Computed values

Compound  Symmetry  System  Method  Remark  Result  measured
orthorhombic Y2TiO5  Pnma  O vacancy, site 4c at 0.27 0.25 0.38  r²SCAN with HSE06 band edges  further charges may be stable  emission linewidth at room temperature for hole capture by the +1 charge state 0.67 eV  -
Cu2O  Cmcm  (010) surface, ending in Cu over O, from the bulk band edges  r²SCAN  -  IP 4.51 eV  Cu2O (Pn-3m): ionisation energy = 5.15 eV (photoemission threshold)
BaWO4  P21/c  (001) surface, ending in O over 2 O  r²SCAN  -  mean in-plane tensile surface stress 0.2 N/m  -
Zn$_{3}$(AsO$_{4}$)$_{2}$  #14  -  r²SCAN with HSE06 band edges  only lower bounds  p-type pinning level above the valence band edge 1.50 eV; n-type doping limit below the CBM 0.55 eV  -